ωB97M-V//ωB97X-D3(BJ) predicts that the gas-phase dissociation Ti(vinyl)Cl3 → Ti(vinyl)Cl2 + Cl (remark: not checked against measurements) has a bond dissociation energy at 0 K of 3.81 eV.
ωB97X-D3(BJ) predicts that the transition state of the gas-phase silylation Ir(CH2CHCHCH2)Cp + SiH4 → Ir(CH2CHCHCH2)(SiH3) + CpH (singlet path, step 2 of 2) has a H–C separation for the bond created by the reaction of 1.52 Å and a H-C Mayer bond order (bond formed by the reaction) of 0.40.
HSE06-D3(BJ)//r2SCAN+rVV10 with a CCSD(T) cluster correction predicts that the reaction O-H* + AlCl3 → O-AlCl2* + HCl (first ligand exchange) on Si(100)-(2×1), with one OH and one H on each dimer, and every OH on the same side of the row (1.18 nm² cell) (remark: not checked against measurements) has an adsorption energy E<sub>ads</sub> of the reactant (negative = exothermic) of -2.05 eV, an E(separated products) − E(separated reactants) of -1.24 eV, a ΔE (separated reactants → adsorbed products, before desorption) of -1.68 eV and an energy required to desorb the gaseous product of 0.44 eV.
harmonic transition-state theory on optB88-vdW//rev-vdW-DF2 predicts that the reaction CH3CH(CH3)NCHCHNH* → CH3CH(CH3)NCHCHN* + H* on Ni/Si-terminated NiSi(111) (remark: the same calculation in rev-vdW-DF2 missed its lab check on barriers) has a lg(k<sub>rev</sub>/s⁻¹) at 300 °C, site-normalised, unit coverages of 2.9 and a log10 of the reaction probability per gas-surface collision at 300 °C of 0.0.